Within optB88-vdW//rev-vdW-DF2, the reaction CH2CHCHC* → CHCHCHC* + H* on Ir(111) (remark: not checked against measurements) is found to have a reaction energy with each species adsorbed separately of 0.05 eV. Within HSE06-D3(BJ)//r2SCAN+rVV10, the reaction Mo(cht)(CO)3 → Mo(cht)(CO)2* + CO (Mo(cht)(CO)3 = tricarbonyl(cycloheptatriene)molybdenum) at a full inhibitor layer of acetic acid (bound by AcOH + OH* → C2H3O2* + H2O; 3.4 per nm²) on a-SiO2 (4.1 OH/nm²) (1.45 nm² surface unit cell) (remark: not checked against measurements; a spectator ligand has slipped on or left its metal; one patch of a glass that a learned potential made; the slab has a lower form) is found to have an energy of the adsorbed products relative to the separated reactants of 1.52 eV. The etch step XeF2(g) → F (on 3 Ag) + XeF (on 2 Ag) (XeF2 breaking its Xe-F bond) on pristine Ag(111) surface (surface unit cell of 1.15 nm²) was studied in rev-vdW-DF2//r2SCAN+rVV10 (remark: not checked against measurements), where its E(product) − E(separated reactants) equals -1.44 eV. Within optB88-vdW//rev-vdW-DF2, the reaction Ta(NH3)I* → Ta(NH3)* + I* on N-terminated ε-TaN(10-11) (remark: this method puts whole depositions too far uphill) is found to have a reaction energy with each species adsorbed separately of 0.01 eV. Within r2SCAN+rVV10//rev-vdW-DF2, O* + HBr* → Br* + OH* on Mo(321) (remark: not checked against measurements) is found to have a reaction energy with each species adsorbed separately of -2.14 eV. The reaction O-H* + SiPh(OMe)3 → O-SiPh(OMe)2* + MeOH (SiPh(OMe)3 = trimethoxy(phenyl)silane) on amorphous Al2O3 with 7.2 OH per nm² (2.22 nm² cell) was studied in HSE06-D3(BJ)//r2SCAN+rVV10 (remark: not checked against measurements; one patch of a glass that a learned potential made; the slab has a lower form), where its energy of the adsorbed products relative to the separated reactants equals -1.75 eV, its ΔE, separated reactants → separated products equals -0.96 eV and its desorption energy of the gaseous by-product equals 0.79 eV. Within HSE06-D3(BJ)//r2SCAN+rVV10, the reaction GeH3* → GeH2* + H* (decomposition of an adsorbed fragment; the group's H moves to a surface Si atom that is three or more bonds from its site, and its Ge atom bonds to a surface Ge atom that is two bonds from its site) at the two atoms of one dimer (Si-GeH3 and Si-H) on otherwise clean Si(001)-2×1 with one Ge atom substituted at the nearest equivalent top-layer site that is not bonded to the site (surface cell area 2.36 nm²) (remark: not checked against measurements; a bare dimer is flat rather than buckled in some state) is found to have an energy change of the reaction of -0.45 eV and a reaction energy to the product, at the best site found of -0.97 eV. CHC* → CH* + C* on Si-terminated CoSi2(111) was studied in optB88-vdW//rev-vdW-DF2 (remark: not checked against measurements; the surface itself rearranges), where its reaction energy with each species adsorbed separately equals 1.51 eV.